Formula  Space group  Case  Theory  Result
HfZr4In  P4/mmm  -  DFT-PBEsol  single-crystal elastic constant C33 121.7 GPa; single-crystal elastic constant C44 46.50 GPa; Poisson's ratio (Voigt–Reuss–Hill average) 0.350; polycrystalline P-wave velocity 4.176 km s⁻¹; S-wave velocity of the polycrystalline material 2.003 km s⁻¹; Debye temperature (elastic) 239.5 K
strontium bromide (SrBr2)  R-3m, #166  -  rev-vdW-DF2  single-crystal elastic constant C33 13.84 GPa; single-crystal elastic constant C44 6.35 GPa; Poisson's ratio (Voigt–Reuss–Hill average) 0.298
Ba4Ge  I4/m, #87  -  DFT-PBEsol  single-crystal elastic constant C33 41.91 GPa; single-crystal elastic constant C44 9.82 GPa; Poisson's ratio (Voigt–Reuss–Hill average) 0.252
lithium hexafluorozirconate (Li2ZrF6)  P-31m, #162  -  WC  single-crystal elastic constant C33 110.5 GPa; single-crystal elastic constant C44 50.60 GPa; Poisson's ratio (Voigt–Reuss–Hill average) 0.234; polycrystalline P-wave velocity 5.548 km s⁻¹; S-wave velocity of the polycrystalline material 3.270 km s⁻¹; Debye temperature (elastic) 482.4 K
YRu2Zn3  P6/mmm  -  DFT (r2SCAN)  single-crystal elastic constant C33 270.9 GPa; single-crystal elastic constant C44 59.38 GPa; Poisson's ratio (Voigt–Reuss–Hill average) 0.343; polycrystalline P-wave velocity 4.936 km s⁻¹; S-wave velocity of the polycrystalline material 2.411 km s⁻¹; Debye temperature (elastic) 317.5 K
BeSe4Zn3  I-42m, #121  -  DFT-PBEsol  single-crystal elastic constant C33 96.85 GPa; single-crystal elastic constant C44 44.44 GPa; Poisson's ratio (Voigt–Reuss–Hill average) 0.290; polycrystalline P-wave velocity 4.670 km s⁻¹; S-wave velocity of the polycrystalline material 2.538 km s⁻¹; Debye temperature (elastic) 306.1 K
NpSi3  P4/mmm, #123  -  DFT (LDA)  single-crystal elastic constant C33 267.7 GPa; single-crystal elastic constant C44 127.6 GPa; largest atomic spin magnetic moment 1.799 μB; Poisson's ratio (Voigt–Reuss–Hill average) 0.176; polycrystalline P-wave velocity 5.555 km s⁻¹; S-wave velocity of the polycrystalline material 3.485 km s⁻¹
BBaPt3  P4mm, #99  -  DFT-PBEsol  single-crystal elastic constant C33 210.3 GPa; single-crystal elastic constant C44 42.69 GPa; Poisson's ratio (Voigt–Reuss–Hill average) 0.360; polycrystalline P-wave velocity 3.879 km s⁻¹; S-wave velocity of the polycrystalline material 1.816 km s⁻¹; Debye temperature (elastic) 236.7 K
boron carbide (B13C2)  -  -  DFT-PBEsol  single-crystal elastic constant C33 452.2 GPa; single-crystal elastic constant C44 104.0 GPa; Poisson's ratio (Voigt–Reuss–Hill average) 0.227; polycrystalline P-wave velocity 13.23 km s⁻¹; S-wave velocity of the polycrystalline material 7.865 km s⁻¹; Debye temperature (elastic) 1332 K
AsPt5Sc  P4/mmm, #123  with the lattice vectors of YPt5As  DFT-PBEsol  single-crystal elastic constant C33 235.2 GPa; single-crystal elastic constant C44 65.75 GPa; Poisson's ratio (Voigt–Reuss–Hill average) 0.327; polycrystalline P-wave velocity 4.061 km s⁻¹; S-wave velocity of the polycrystalline material 2.060 km s⁻¹; Debye temperature (elastic) 269.1 K
Nb2V3Mo  R-3m  -  DFT-PBEsol  single-crystal elastic constant C33 312.3 GPa; single-crystal elastic constant C44 66.17 GPa; Poisson's ratio (Voigt–Reuss–Hill average) 0.361; polycrystalline P-wave velocity 6.131 km s⁻¹; S-wave velocity of the polycrystalline material 2.861 km s⁻¹; Debye temperature (elastic) 386.8 K
Ti5Fe4Ni  P4/mmm  -  DFT (r2SCAN)  single-crystal elastic constant C33 301.3 GPa; single-crystal elastic constant C44 82.25 GPa; Poisson's ratio (Voigt–Reuss–Hill average) 0.303; polycrystalline P-wave velocity 6.876 km s⁻¹; S-wave velocity of the polycrystalline material 3.658 km s⁻¹; Debye temperature (elastic) 520.2 K